Crystal	Symmetry	System	measured	Method	Remark	Result
C₂Si₃O₁₀	C2, #5	-	-	MACE-MPA-0 (machine-learned potential)	-	frequency of the lowest Γ-point optical mode (negative values denote imaginary frequencies) 61.30 cm⁻¹
2H-WSe₂	P6₃/mmc, #194	-	-	PET-MAD-S 1.6+D3(BJ) (machine-learned potential)	-	frequency of the lowest Γ-point optical mode (negative values denote imaginary frequencies) 12.23 cm⁻¹
TlNb₄O₅F	P4/mmm, #123	-	-	SevenNet-l3i5 (machine-learned potential)	-	frequency of the lowest Γ-point optical mode (negative values denote imaginary frequencies) 30.88 cm⁻¹
Ba₃Si₂	P4₃2₁2, #96	-	-	SevenNet-l3i5 (machine-learned potential)	-	frequency of the lowest Γ-point optical mode (negative values denote imaginary frequencies) 29.78 cm⁻¹
BN	-	2D form, biaxial strain ε∥ = +1.5%	-	Tersoff (force field)	-	frequency of the lowest Γ-point optical mode (negative values denote imaginary frequencies) 891.1 cm⁻¹
2H-SiC	P63mc	-1.5% uniaxial strain along [11-20], other dimensions held	-	GFN1-xTB (tight binding)	-	frequency of the lowest Γ-point optical mode (negative values denote imaginary frequencies) 233.1 cm⁻¹
α-Ti	P63/mmc	+1.5% biaxial strain in the (0001) plane	-	LDA	-	frequency of the lowest Γ-point optical mode (negative values denote imaginary frequencies) 118.6 cm⁻¹
Cu₂In₂SSe₃	C2, #5	-	-	PET-OMAD-S (machine-learned potential)	-	frequency of the lowest Γ-point optical mode (negative values denote imaginary frequencies) 55.86 cm⁻¹
W₂MnSi	Fm3̄m, #225	-	-	MACE-MPA-0 (machine-learned potential)	not the ground state	frequency of the lowest Γ-point optical mode (negative values denote imaginary frequencies) -110.6 cm⁻¹
PbCd₂SSe₂	P3̄m1, #164	under biaxial strain of +2.4% in the (0001) plane	-	PBE	-	frequency of the lowest Γ-point optical mode (negative values denote imaginary frequencies) -51.77 cm⁻¹
marcasite-type FeSe₂	-	-	-	PBE	-	frequency of the lowest Γ-point optical mode (negative values denote imaginary frequencies) 143.5 cm⁻¹
α-MoB₂	P6/mmm, #191	under biaxial strain of -3% in the (0001) plane	-	PET-OMAD-S (machine-learned potential)	-	frequency of the lowest Γ-point optical mode (negative values denote imaginary frequencies) 348.8 cm⁻¹
Cd6S3Se2Te	P3m1	-	-	MACE-MPA-0 (machine-learned potential)	-	frequency of the lowest Γ-point optical mode (negative values denote imaginary frequencies) 20.72 cm⁻¹
GeSi3	P3m1	-	-	r2SCAN	-	frequency of the lowest Γ-point optical mode (negative values denote imaginary frequencies) 69.59 cm⁻¹
LiTaO₃	P2₁/c, #14	-	-	PET-MAD-S 1.6 (machine-learned potential)	-	frequency of the lowest Γ-point optical mode (negative values denote imaginary frequencies) 58.00 cm⁻¹
MoS2	-	sheet	-	MS2	-	frequency of the lowest Γ-point optical mode (negative values denote imaginary frequencies) 287.0 cm⁻¹
Ge₂Si₃	R3̄m, #166	-	-	PBEsol	-	frequency of the lowest Γ-point optical mode (negative values denote imaginary frequencies) 58.05 cm⁻¹
Ga2AlAs3	I-4m2	-	-	LDA	-	frequency of the lowest Γ-point optical mode (negative values denote imaginary frequencies) 72.85 cm⁻¹
hexagonal close-packed Ru	-	at 2 GPa	-	PBEsol	-	frequency of the lowest Γ-point optical mode (negative values denote imaginary frequencies) 197.9 cm⁻¹
WC-type TaN	-	-	-	r2SCAN	-	frequency of the lowest Γ-point optical mode (negative values denote imaginary frequencies) 530.1 cm⁻¹
wurtzite SiGe	-	under biaxial strain of +3.6% in the (0001) plane	-	Tersoff (force field)	-	frequency of the lowest Γ-point optical mode (negative values denote imaginary frequencies) 117.0 cm⁻¹
Ta₂HfSi₆	C222, #21	-	-	PET-OMat-S (machine-learned potential)	-	frequency of the lowest Γ-point optical mode (negative values denote imaginary frequencies) 92.74 cm⁻¹
BeF₂	Fm3̄m, #225	-	BeF2 (amorphous, glass): refractive index = 1.27 (at 589 nm)	PBE	-	frequency of the lowest Γ-point optical mode (negative values denote imaginary frequencies) -344.8 cm⁻¹; ε∞ (isotropic average) 2.540; long-wavelength refractive index n∞ averaged over polarisation directions 1.594; birefringence (ne − no) 0.000
CdZnCl₄	-	2D form, biaxial strain ε∥ = +2.4%	-	MACE-MPA-0 (machine-learned potential)	-	frequency of the lowest Γ-point optical mode (negative values denote imaginary frequencies) 32.40 cm⁻¹